{"formula": "Sn2SSe3", "sg": "P-3m1", "case": "sheet, 2 layers", "xc": "PBE+D3(BJ)", "cleavage energy [J/m2]": 0.38}
{"formula": "NbWSe4", "sg": "C2/m", "case": "sheet, 2 layers", "xc": "PBE+D3(BJ)", "cleavage energy [J/m2]": 0.63}
{"formula": "HfTiS2Se2", "sg": "Pm", "case": "isolated sheet, 3-layer slab", "xc": "PBE+D3(BJ)", "cleavage energy [J/m2]": 0.49}
{"formula": "PbGeO2", "sg": "Pc", "case": "sheet, 1 layer", "xc": "rev-vdW-DF2", "cleavage energy [J/m2]": 0.32}
{"formula": "MoReS4", "sg": "C2/m", "case": "isolated sheet, 2-layer slab", "xc": "r2SCAN+D3(BJ)", "cleavage energy [J/m2]": 0.50}
{"formula": "In2Ga4Se3S3", "sg": "Cm", "case": "sheet, 2 layers", "xc": "PET-OMAD-S+D3(BJ) (machine-learned potential)", "cleavage energy [J/m2]": 0.47}
{"formula": "3R-molybdenum disulfide", "sg": "R3m", "case": "isolated sheet, 3-layer slab", "xc": "optB88-vdW", "cleavage energy [J/m2]": 0.47}
{"formula": "InSbTe3", "sg": "R3m", "case": "sheet, 2 layers", "xc": "PBE+D3(BJ)", "cleavage energy [J/m2]": 0.47}
{"formula": "Hf2N2ClBr", "sg": "R3m", "case": "sheet, 2 layers", "xc": "PBE+D3(BJ)", "cleavage energy [J/m2]": 0.31}
{"formula": "1T-TiSe2", "sg": "P-3m1", "case": "sheet, 3 layers", "xc": "PBE+D3(BJ)", "cleavage energy [J/m2]": 0.61}
{"formula": "ZrSnS4", "sg": "C2/m", "case": "isolated sheet, 2-layer slab", "xc": "PBE+D3(BJ)", "cleavage energy [J/m2]": 0.36}
{"formula": "CdI2-type MgI2", "sg": "P-3m1", "case": "sheet, 4 layers", "xc": "LDA", "cleavage energy [J/m2]": 0.12}
{"formula": "BN", "sg": "Fmm2", "case": "sheet, 3 layers", "xc": "rev-vdW-DF2", "cleavage energy [J/m2]": 0.37}
{"formula": "H4CdZnO4", "sg": "P2/m", "case": "isolated sheet, thickness 1 layer", "xc": "rev-vdW-DF2", "cleavage energy [J/m2]": 0.48}
{"formula": "ordered Sb2Se1.5Te1.5", "sg": "Pm", "case": "isolated sheet, 3-layer slab", "xc": "MACE-MPA-0+D3(BJ) (machine-learned potential)", "cleavage energy [J/m2]": 0.47}
{"formula": "V2PAsS6", "sg": "Cm", "case": "isolated sheet, 2-layer slab", "xc": "PBE+D3(BJ)", "cleavage energy [J/m2]": 0.41}
{"formula": "CoSBr", "sg": "Pmmn", "case": "isolated sheet, thickness 1 layer", "xc": "rVV10", "cleavage energy [J/m2]": 0.37}
{"formula": "In2Sb2Se3Te3", "sg": "Cm", "case": "isolated sheet, 2-layer slab", "xc": "PBE+D3(BJ)", "cleavage energy [J/m2]": 0.42}
{"formula": "α-tin monosulfide", "case": "isolated sheet, 2-layer slab", "xc": "r2SCAN+rVV10", "cleavage energy [J/m2]": 0.53}
{"formula": "HfSSe", "sg": "P3m1", "case": "isolated sheet, 3-layer slab", "xc": "MACE-MPA-0+D3(BJ) (machine-learned potential)", "cleavage energy [J/m2]": 0.44}
{"formula": "ordered WS0.5Se1.5", "sg": "Pmn21", "case": "isolated sheet, thickness 1 layer", "xc": "PET-OMAD-S+D3(BJ) (machine-learned potential)", "cleavage energy [J/m2]": 0.91}
{"formula": "Sn3S2", "sg": "P21/m", "case": "isolated sheet, thickness 1 layer", "xc": "rev-vdW-DF2", "cleavage energy [J/m2]": 0.35}
{"formula": "yttrium monochloride", "sg": "R-3m", "case": "isolated sheet, 2-layer slab", "xc": "r2SCAN+D3(BJ)", "cleavage energy [J/m2]": 0.23}
{"formula": "Sn3GeSSe7", "sg": "Pm", "case": "sheet, 1 layer", "xc": "PBE+D3(BJ)", "cleavage energy [J/m2]": 0.36}